When MnRh (Pm-3m) is calculated with AM05, the net moment is 2.0 μB per atom.